Task: estimate the transition-state theory on optB88-vdW//r2SCAN+rVV10 result for the reaction O-H* + Hf(MeCp)2Me2 → O-Hf(MeCp)Me2* + MeCpH (Hf(MeCp)2Me2 = dimethylbis(methylcyclopentadienyl)hafnium) at a full inhibitor layer of acetylacetone (enol) (bound by Hacac + OH* → C5H7O2* + H2O; 3.3 per nm²) on amorphous HfO2 with 6.7 OH per nm² (1.19 nm² cell, gas at 10 Pa) (remark: not checked against measurements; from a constrained structure, not a true saddle; one patch of a glass that a learned potential made; with estimated vibrations).
Answer: log10 of the rate constant from the adsorbed state in s⁻¹ at 250 °C -33.9